Formula & Symmetry & Case & Method & Remark & Result \\
\hline
CdTe (cadmium telluride) & F-43m, no. 216 & (100) cleavage, with a stepped cut in a cell of 6.55 × 6.55 Å & PBEsol on rescaled r²SCAN geometries & not checked against measurements; may be of another magnetic state; the clean faces are a reconstruction, which may need heat to form; may depend on the slab's thickness & relaxed work of separation (both faces together, for the lowest structure found in r2SCAN) 0.705 J/m² \\
AlMo3 & Pm-3n, no. 223 & vacancy-mediated lithium diffusion, on Mo's site, paired with a vacancy of Mo & PBEsol on r²SCAN geometries & not checked against measurements; an upper bound; activation energies built on it missed their lab check & migration barrier (along [010]) 3.41 eV; upper bound on the migration barrier (in all three dimensions) 3.62 eV; top of the highest hop in which the guest moves (above the lowest guest-vacancy pair) 1.77 eV \\
a-Hf0.5Zr0.5O2/a-SiO2 stack & - & Zr atom (bonded to 5 O at 1.88 to 2.31 Å; 4.2 Å from the defect's centre; 2.0 Å into the amorphous Hf0.5Zr0.5O2 from the interface) at an O vacancy (charge +2; 5.6 Å into the amorphous Hf0.5Zr0.5O2 from the interface) in a stack & PBEsol ΔSCF on HSE06 geometries & atoms' shifts narrowly missed their lab check; one small model of the interface; includes a wider rearrangement of the stack & core-level Zr 3d binding-energy shift (relative to the same atom without the defect) 0.15 eV; initial-state part of the Zr 3d shift (relative to the same atom without the defect) 0.10 eV; final-state (screening) part of the Zr 3d shift (relative to the same atom without the defect) 0.05 eV \\
Br-terminated Si(100)-(2×1) (one Br per dimer atom) & - & one impact of a neutral 25 eV F atom, incident along the normal, on a line that passes 0.93 Å from Br 2.1 Å above the top and 0.70 Å from Si at the top, slab at 0 K, depths below the host's highest atom, negative above it & r²SCAN molecular dynamics & one trajectory, not a mean & kinetic energy of the projectile (at 0.6 fs) 25.46 eV; kinetic energy of the projectile (at 4.5 fs) 25.54 eV; kinetic energy of the projectile (at 8.4 fs) 25.72 eV; kinetic energy of the projectile (at 12.3 fs) 24.32 eV; kinetic energy of the projectile (at 16.6 fs) 15.10 eV; kinetic energy of the projectile (at 21.6 fs) 18.81 eV \\
amorphous multicomponent oxide with In, Ga and Zn cations in a mole ratio of 1:1:4 & - & O atom (bonded to 3 In; 3.98 Å from the defect) at interstitial H (charge -1; as H on metal; nearest metals Zn at 1.6 Å, Zn at 1.7 Å, In at 2.9 Å, In at 2.9 Å and Zn at 3.0 Å) & r2SCAN meta-GGA & not checked against measurements; a learned potential made the glass; usually not the lowest form at this charge; without the cell's charged background, about 0.2 eV higher per unit of positive charge; with the core hole its sign may differ & initial-state O 1s binding-energy shift (relative to its element's mean in the defect-free film) -0.48 eV; initial-state O 1s binding-energy shift (relative to the same atom without the defect) -0.01 eV \\
reaction Ir(EtCp)(cod)* → Ir(cyclo[CCH2CH2CHCHCH2CH2CH])(EtCp)* + H* on Ir(111) precovered with 5.6 CO per nm² & - & 1.61 nm² cell, cod: 1,5-cyclooctadiene & harmonic transition-state theory on r²SCAN+rVV10//rev-vdW-DF2 & the same calculation in rev-vdW-DF2 missed its lab check on clean surfaces' barriers; the barrier may be too high, as the path starts above the reactants' lowest state; may be too fast, as any rise to the separated fragments isn't counted & log10 of the forward rate constant in s⁻¹ (200 °C) 4.4; log10 of the forward rate constant in s⁻¹ (300 °C) 5.8; log10 of the forward rate constant in s⁻¹ (400 °C) 6.8 \\
RuCl2(CO)3* → RuCl(CO)3* + Cl* on Ru(0001) already carrying 11.8 × 10¹⁴ Si adatoms/cm² & - & 1.02 nm² cell & harmonic transition-state theory on r²SCAN+rVV10//rev-vdW-DF2 & the same calculation in rev-vdW-DF2 missed its lab check on clean surfaces' barriers; the surface itself rearranges; an adsorbed state may be short-lived; it may split as it lands; the layer has a lower arrangement that the search missed; an earlier saddle may be higher; may be too fast, as any rise to the separated fragments isn't counted & log10 of the forward rate constant in s⁻¹ (200 °C) 11.9; log10 of the forward rate constant in s⁻¹ (300 °C) 12.1; log10 of the forward rate constant in s⁻¹ (400 °C) 12.2 \\
a free-standing (110) film of 8 cation layers cut from α-PbO2-type (Pbcn) GeO2 & - & indexed on a 4.3 × 5.3 × 4.8 Å cell, bare & r²SCAN+rVV10 & not checked against measurements & spacing between cation layers 1 and 2 (counted from the surface, mean of both faces) 3.324 Å; spacing between cation layers 2 and 3 (counted from the surface, mean of both faces) 3.338 Å; spacing between cation layers 3 and 4 (counted from the surface, mean of both faces) 3.346 Å; spacing between cation layers 4 and 5 (counted from the surface, mean of both faces) 3.347 Å \\
alpha-Al2O3 & R-3c & interstitial Fe, net spin 1 μB at charge -1 and 2 μB at charge -2 & r2SCAN meta-GGA & one charge is never the lowest (negative U); the spin is unsure; a lower electronic state was found; one vibration describes it poorly; such values missed their lab check & Huang Rhys factor (charge -1, from the geometry of charge -2) 38; effective phonon energy (charge -1, along the -1/-2 configuration coordinate) 42 meV; effective phonon energy (charge -2, along the -1/-2 configuration coordinate) 43 meV \\
single Mn adatom on monolayer WSe2 under 3% of biaxial tension & - & - & transition-state theory on PBEsol with r²SCAN+rVV10's prefactor & the same calculation in r2SCAN+rVV10 missed its lab check on barriers; a closer site of lower spin may have been missed & rate per path of hopping in the easiest direction (25 °C) 2.3e+07 s⁻¹; rate per path of hopping in the easiest direction (100 °C) 2.5e+08 s⁻¹; rate per path of hopping in the easiest direction (250 °C) 4e+09 s⁻¹; rate per path of hopping in the easiest direction (400 °C) 1.9e+10 s⁻¹ \\
amorphous InGaO_x (In/Ga = 3/1) & - & Ga atom (bonded to 4 O; 3.43 Å from the defect) at an O vacancy holding one H (charge +1; as H on metal; the missing O was bonded to 2 In and 2 Ga; nearest metals Ga at 1.9 Å, In at 2.3 Å, Ga at 2.4 Å, In at 2.5 Å and Ga at 3.4 Å) & r2SCAN meta-GGA & not checked against measurements; a learned potential made the glass; the structure isn't a minimum in HSE06; includes a lasting rearrangement of the glass; without the cell's charged background, about 0.2 eV higher per unit of positive charge; with the core hole its sign may differ & initial-state Ga 1s binding-energy shift (relative to its element's mean in the defect-free film) 0.43 eV; initial-state Ga 1s binding-energy shift (relative to the same atom without the defect) 0.16 eV \\
Cl loss from adsorbed AlCl2 to give AlCl* and Cl* on the Al/Co termination of CoAl(110) after preadsorption of 5.5 P atoms nm⁻² & - & 0.91 nm² cell & harmonic transition-state theory on r²SCAN+rVV10//rev-vdW-DF2 & the same calculation in rev-vdW-DF2 missed its lab check on clean surfaces' barriers; the energy of spin polarization is rev-vdW-DF2's; the saddle has no imaginary mode on a rigid slab; the surface itself rearranges; the slab's lower magnetic state isn't used & log10 of the backward rate constant in s⁻¹ (300 °C, per site at unit coverages) 10.1 \\
SiBr/NbSi2(10-12) (Si-terminated, Si precoverage 15.6 nm⁻²) & - & 1.53 nm² cell & rev-vdW-DF2 & the surface itself rearranges; an adsorbed state may be short-lived; the layer has a lower arrangement that the search missed; the layer is metastable & shortest bond from adsorbate Si to surface Si 2.30 Å; Si-Br bond length within the adsorbate 2.25 Å \\
O interstitial in an amorphous In-Ga mixed oxide (In:Ga = 1:5 by moles of metal) & - & at a site where it rests at charge 0 as a peroxide ion, with O bonded to Ga at 1.86 Å, Ga at 2.35 Å, and O bonded to Ga at 2.04 Å, Ga at 2.19 Å, In at 2.32 Å & HSE06 hybrid DFT & a learned potential made the glass; not checked against measurements, and a related check on crystals missed; a single hole may be bound too weakly; one site in one model; includes a lasting rearrangement of the glass & effective correlation energy U -0.89 eV \\
bare hexagonal La2O3(0001) & - & etch step CHF3(g) → CHF2 (on 1 La and 1 O) + F (on 3 La), with the surface's La-O formed (CHF3 breaking its C-F bond), 1.20 nm² cell & RPBE//r²SCAN+rVV10 & not checked against measurements & adsorption energy before reaction (negative if bound) 0.10 eV; reaction energy (from the separated reactants to the product) -1.08 eV \\
a Si vacancy near the interface of pseudomorphic Si0.75Ge0.25 on Si(001) & - & 3.4 Å into the Si from interface 1 & HISS & one site in one model; shallow levels aren't counted; a nearby site is lower; a lower state of another sort isn't counted & stable charge with the Fermi level at the VBM of Si0.75Ge0.25 1 e; stable charge with the Fermi level at the CBM of Si0.75Ge0.25 -2 e \\
(101) face of α-cristobalite (SiO2) bearing 4.9 single silanols (≡Si–OH) per square nanometre & - & reaction La-O-H* + Sn(NMe2)4 → La-O-Sn(NMe2)3* + HNMe2 (next cycle's ligand exchange; following O-H* + LaCp3 → O-La(C5H5)2* + CpH and then O-La(C5H5)2* + H2O → O-La(C5H5)(OH)* + CpH and then O-La(C5H5)(OH)* + H2O → O-La(OH)2* + CpH; the grafted La is bonded to two O and two OH of the surface), 1.63 nm² cell & HSE06-D3(BJ)//r²SCAN+rVV10 & not checked against measurements; the reference surface relaxed to a lower form; the starting fragment isn't quite the equation's & adsorption energy before reaction (negative if bound) -1.79 eV; reaction energy (from the separated reactants to the separated products) -1.28 eV; reaction energy (from the separated reactants to the adsorbed products, before desorption) -2.06 eV; desorption energy of the gaseous product 0.78 eV \\
P_C with additional H in the near-interface region of SiO2/4H-SiC(11-20) & - & 2.1 Å into the 4H-SiC from interface 1 & HSE06 hybrid DFT & one site in one model; this method missed its lab check & isotropic C-13 hyperfine coupling of the atom with the most spin (charge state -1) 53.2 MHz \\
complex of one oxygen vacancy and 2 hydrogen atoms near the interface of amorphous SiO2 with the β-Ga2O3(-201) substrate & - & 1.0 Å into the β-Ga2O3 from interface 1 & r2SCAN meta-GGA & one site in one model; not checked against measurements & binding energy (positive if bound) relative to 2 separate atoms of interstitial H 5.9 Å into the amorphous SiO2 (Fermi level at the CBM of β-Ga2O3) 1.19 eV \\
monoclinic gallium oxide & - & N(O)–Sn(Ga) pair, in its lowest form at each charge & r2SCAN meta-GGA & not checked against measurements & lowest principal value of the elastic dipole (positive if it expands the crystal) (charge 0) 9.1 eV; middle principal value of the elastic dipole (positive if it expands the crystal) (charge 0) 10.3 eV; highest principal value of the elastic dipole (positive if it expands the crystal) (charge 0) 11.4 eV \\
monoclinic HfO2 & P21/c & Lu on Hf's site next to Lu on Hf's site, net spin 0 μB at charge 0 and 1 μB at charge -1, in a metastable form at charge -1 & DD-r²SCAN & one charge is never the lowest (negative U); one vibration describes it poorly; such values missed their lab check & effective phonon energy (charge 0, along the 0/-1 configuration coordinate) 57 meV; Huang Rhys factor (charge -1, from the geometry of charge 0) 110; effective phonon energy (charge -1, along the 0/-1 configuration coordinate) 39 meV \\
GaAs(110) surface carrying 8.9 adsorbed chlorine atoms per nm², with no adsorbates beforehand & - & removal of one surface atom as AsCl3(g), 1.35 nm² cell & rev-vdW-DF2//r²SCAN+rVV10 & not checked against measurements; a rebuilt layer, which a real surface needn't reach; an upper bound & removal energy (at the easiest site found, with any ligands taken from the surface) 2.54 eV \\
amorphous InZnO_x (In/Zn = 2/1) & - & O atom (neighbours Zn at 2.04 Å (which has 4 O), In at 2.12 Å (5 O), In at 2.31 Å (5 O); 2.66 Å from the defect) at interstitial H (charge -1; as H on metal; nearest metals In at 1.9 Å, In at 2.0 Å, In at 2.2 Å, In at 3.0 Å and Zn at 3.3 Å) & r2SCAN meta-GGA & not checked against measurements; a learned potential made the glass; usually not the lowest form at this charge; includes a lasting rearrangement of the glass; without the cell's charged background, about 0.2 eV higher per unit of positive charge; with the core hole its sign may differ & initial-state O 1s binding-energy shift (relative to its element's mean in the defect-free film) -0.57 eV; initial-state O 1s binding-energy shift (relative to the same atom without the defect) -0.76 eV \\
TaTiN2 & I4_1/amd, no. 141 & vacancy-assisted diffusion of substitutional silicon on nitrogen sites, an ordered alloy & HSE06 on r²SCAN geometries & not checked against measurements; activation energies built on it missed their lab check & upper bound on the migration barrier (in all three dimensions) 2.36 eV \\